Q: What does PBE0-D3(BJ) give for the gas-phase reaction Ge(NMe2)4 + NH3 → Ge(NH2)(NMe2)3 + HNMe2 (remark: not checked against measurements; the barrier from the reactants' complex may be much higher)?
A: The activation enthalpy at 298 K (one step, from separated reactants) is 111.1 kJ/mol and the activation entropy at 298 K and 1 bar (one step, from separated reactants) is -150 J/(mol K).

Task: estimate the r2SCAN-D4//ωB97M-V result for the gas-phase reaction W(NtBu)2(OtBu)2 → W(NtBu)2(OH)(OtBu) + Me2C=CH2 (remark: not checked against measurements).
Answer: activation enthalpy at 298 K (one step) 192.4 kJ/mol

Task: estimate the PW6B95-D3(BJ)//ωB97X-D3(BJ) result for the gas-phase ligand exchange Ru(C2H5)Cp(CO)2 + SiCl4 → RuCpCl(CO)2 + SiCl3CH2CH3 (remark: not checked against measurements; part of the path wasn't followed, so the barrier may be higher).
Answer: activation enthalpy at 298 K (from separated reactants, singlet path) 133.8 kJ/mol

Q: What does ωB97M(2)//PBE0-D3(BJ) give for the gas-phase reaction Al(CH2CHCH2)(CH3)2 → Al(CH2CHCH)(CH3) + CH4 (remark: the same calculation in ωB97M-V missed its lab check on main-group barriers)?
A: The activation enthalpy at 298 K (one step) is 209.0 kJ/mol.

Task: estimate the ωB97M(2)//PBE0-D3(BJ) result for the gas-phase reaction As(NMe2)3 + NH3 → As(NH2)(NMe2)2 + HNMe2 (remark: not checked against measurements; the barrier from the reactants' complex may be much higher).
Answer: activation enthalpy at 298 K (one step, from separated reactants) 134.8 kJ/mol

Task: estimate the CCSD(T)//ωB97X-D3(BJ) result for the gas-phase abstraction SiH3N(CH3)2 + OH → SiH2N(CH3)2 + H2O (remark: the same calculation in ωB97M-V missed its lab check on activation energies).
Answer: activation enthalpy at 298 K (from separated reactants, doublet path) -1.5 kJ/mol

Q: What does CCSD(T)//PBE0-D3(BJ) give for the gas-phase reaction SiH2F2 → SiF2 + H2 (remark: the same calculation in ωB97M-V missed its lab check on main-group barriers)?
A: The activation enthalpy at 298 K (one step) is 355.2 kJ/mol.

Q: What does PBE0-D3(BJ)//ωB97X-D3(BJ) give for the gas-phase protolysis Ga(CH3)3 + HCOOH → Ga(HCOO)(CH3)2 + CH4 (remark: the same calculation in ωB97M-V missed its lab check on activation energies)?
A: The activation enthalpy at 298 K (from separated reactants, singlet path) is -35.9 kJ/mol.

Task: estimate the ωB97M-V//ωB97X-D3(BJ) result for the gas-phase reaction Ru(C2H5)Cp(CO) + Si(OH)(NH2)3 → RuH(OSi(NH2)3)(C2H5)Cp(CO) (second reactant: a molecular model of a silanol on nitride; surface modeled: silicon nitride) (remark: not checked against measurements).
Answer: activation enthalpy at 298 K (from separated reactants, singlet path) 86.4 kJ/mol

Q: What does PW6B95-D3(BJ)//ωB97X-D3(BJ) give for the gas-phase reaction Hf(MeCp)2(CH3)2 + B(OH)(OSiH3)2 → Hf(OB(OSiH3)2)(MeCp)(CH3)2 + MeCpH (second reactant: a molecular model of boron's hydroxyl; surface modeled: silica; MeCpH: 1-methylcyclopentadiene) (remark: not checked against measurements; part of the path wasn't followed, so the barrier may be higher)?
A: The activation enthalpy at 298 K (from separated reactants, singlet path) is 85.7 kJ/mol.

Task: estimate the r2SCAN-D4//ωB97X-D3(BJ) result for the gas-phase ligand exchange SiH2I2 + SiH2Cl2 → SiH2ClI + SiH2ClI (remark: not checked against measurements).
Answer: activation enthalpy at 298 K (from separated reactants, singlet path) 140.9 kJ/mol

Q: What does CCSD(T)//PBE0-D3(BJ) give for the gas-phase reaction Zn(OtBu)2 + NH3 → Zn(NH2)(OtBu) + tBuOH (remark: not checked against measurements; the saddle lies below the separated products; the reactants first form a complex; the barrier from the reactants' complex may be much higher)?
A: The activation enthalpy at 298 K (one step, from separated reactants) is -7.4 kJ/mol.

Q: What does rev-vdW-DF2//PBE0-D3(BJ) give for the gas-phase reaction SiHBr3 → SiBr2 + HBr (remark: the same calculation in ωB97M-V missed its lab check on main-group barriers)?
A: The activation enthalpy at 298 K (one step) is 205.1 kJ/mol.

Q: What does CCSD(T)//ωB97X-D3(BJ) give for the exchange reaction SiF4(g) + SiH2Cl2(g) → SiClF3(g) + SiH2ClF(g) (remark: not checked against measurements)?
A: The activation enthalpy at 298 K (from separated reactants, singlet path) is 167.6 kJ/mol.

Q: What does r2SCAN-D4//PBE0-D3(BJ) give for the gas-phase reaction SeH(NHtBu) → SeH(NH2) + Me2C=CH2 (remark: not checked against measurements)?
A: The activation enthalpy at 298 K (one step) is 226.1 kJ/mol.

Task: estimate the ωB97M-V//PBE0-D3(BJ) result for the gas-phase reaction ZnCl(NHEt) → ZnHCl + HN=CHMe (remark: not checked against measurements).
Answer: activation enthalpy at 298 K (one step) 171.5 kJ/mol, Gibbs energy of activation at 298 K and 1 bar (one step) 175 kJ/mol, Gibbs energy of activation at 500 K and 1 bar (one step) 177 kJ/mol and Gibbs energy of activation at 700 K and 1 bar (one step) 178 kJ/mol

Task: estimate the ωB97M-V//ωB97X-D3(BJ) result for the gas-phase oxidative addition of CH3OH to Ru(CO)3 to form RuH(CH3O)(CO)3 (remark: this method missed its lab check on activation energies).
Answer: activation enthalpy at 298 K (from separated reactants, singlet path) -13.7 kJ/mol

Task: estimate the ωB97M(2)//PBE0-D3(BJ) result for the gas-phase reaction Si(nPr)4 → SiH(nPr)3 + propene (remark: not checked against measurements).
Answer: activation enthalpy at 298 K (one step) 348.2 kJ/mol

Task: estimate the r2SCAN-D4//PBE0-D3(BJ) result for the gas-phase reaction GaCl2(NHEt) → GaHCl2 + HN=CHMe (remark: not checked against measurements).
Answer: activation enthalpy at 298 K (one step) 145.3 kJ/mol

Q: What does ωB97M-V//PBE0-D3(BJ) give for the gas-phase reaction Be(OtBu)2 → Be(OH)(OtBu) + Me2C=CH2 (remark: not checked against measurements)?
A: The activation enthalpy at 298 K (one step) is 255.8 kJ/mol, the Gibbs energy of activation at 298 K and 1 bar (one step) is 252 kJ/mol, the Gibbs energy of activation at 500 K and 1 bar (one step) is 250 kJ/mol and the Gibbs energy of activation at 700 K and 1 bar (one step) is 247 kJ/mol.

Q: What does r2SCAN-D4//PBE0-D3(BJ) give for the gas-phase reaction Al(OtBu)3 + H2S → Al(OtBu)2(SH) + tBuOH (remark: not checked against measurements; the saddle lies below the separated products; the reactants first form a complex; the barrier from the reactants' complex may be much higher)?
A: The activation enthalpy at 298 K (one step, from separated reactants) is -40.6 kJ/mol.

Task: estimate the r2SCAN-D4//ωB97X-D3(BJ) result for the gas-phase reaction MoO2Br2 + Si(OH)(CH3)(OSiH3)2 → MoO(OSi(CH3)(OSiH3)2)(OH)Br2 (second reactant: a molecular model of a silanol beside a methyl; surface modeled: a low-k organosilicate) (remark: not checked against measurements).
Answer: activation enthalpy at 298 K (from separated reactants, singlet path) 45.9 kJ/mol

Task: estimate the r2SCAN-D4//PBE0-D3(BJ) result for the gas-phase reaction Mg(OtBu)2 → Mg(OH)(OtBu) + Me2C=CH2 (remark: not checked against measurements).
Answer: activation enthalpy at 298 K (one step) 246.5 kJ/mol

Task: estimate the PBE0-D3(BJ) result for the gas-phase reaction ZnCl(NiPr2) → ZnCl(NHiPr) + propene (remark: not checked against measurements).
Answer: activation enthalpy at 298 K (one step) 257.2 kJ/mol and activation entropy at 298 K and 1 bar (one step) -7 J/(mol K)

Q: What does r2SCAN-D4//PBE0-D3(BJ) give for the gas-phase reaction Al(CH3CH(CH3)O)(CH3)2 → Al(CH3)3 + CH3CHO (remark: the same calculation in ωB97M-V missed its lab check on main-group barriers; the saddle lies below the separated products)?
A: The activation enthalpy at 298 K (one step) is 140.6 kJ/mol.

Q: What does r2SCAN-D4//PBE0-D3(BJ) give for the gas-phase reaction GaMe2(O2CH) → GaHMe2 + CO2 (remark: not checked against measurements)?
A: The activation enthalpy at 298 K (one step) is 133.1 kJ/mol.

Task: estimate the ωB97M(2)//PBE0-D3(BJ) result for the gas-phase reaction Ru(MeCp)(dmpd) + NH3 → Ru(dmpd)(NH2) + MeCpH (dmpd: 2,4-dimethylpentadienyl) (remark: not checked against measurements; the saddle lies below the separated products; the barrier from the reactants' complex may be much higher).
Answer: activation enthalpy at 298 K (one step, from separated reactants) 202.5 kJ/mol

Q: What does r2SCAN-D4//PBE0-D3(BJ) give for the gas-phase reaction Ga(acac)3 + H2O → Ga(OH)(acac)2 + Hacac (acac: acetylacetonato) (remark: not checked against measurements; a lower saddle may have been missed; the barrier from the reactants' complex may be much higher)?
A: The activation enthalpy at 298 K (one step, from separated reactants) is 73.2 kJ/mol.

Task: estimate the RPBE//ωB97M-V result for the gas-phase reaction Ru(CH2CHCH2)2(cod) → RuH(CH2CHCH2)(cod) + CH2CCH2 (cod: 1,5-cyclooctadiene) (remark: the same calculation in ωB97M-V missed its lab check on main-group barriers; the saddle lies below the separated products; a bond opens before this saddle, over an unknown barrier).
Answer: activation enthalpy at 298 K (one step) 117.2 kJ/mol

Q: What does CCSD(T)//PBE0-D3(BJ) give for the gas-phase reaction Al(N(CH3)2)2(iPr-amd) → Al(CH3CH(CH2)NC(CH3)NCH(CH3)CH3)(N(CH3)2) + HN(CH3)2 (iPr-amd: N,N'-diisopropylacetamidinate) (remark: the same calculation in ωB97M-V missed its lab check on main-group barriers)?
A: The activation enthalpy at 298 K (one step) is 215.7 kJ/mol.

Q: What does r2SCAN-D4//ωB97X-D3(BJ) give for the gas-phase conversion of BCl3 to BCl2I via protonolysis by HI with release of HCl (remark: the same calculation in ωB97M-V missed its lab check on activation energies)?
A: The activation enthalpy at 298 K (from separated reactants, singlet path) is 84.2 kJ/mol.

Task: estimate the PW6B95-D3(BJ)//ωB97X-D3(BJ) result for the gas-phase protolysis SiHCl3 + HN(CH3)2 → SiCl3N(CH3)2 + H2 (remark: the same calculation in ωB97M-V missed its lab check on activation energies).
Answer: activation enthalpy at 298 K (from separated reactants, singlet path) 120.7 kJ/mol